First-principles data

At the HSE06 level, monoclinic RuPtSb6 (C2/m) shows a calculated band-gap energy of 0.07 eV.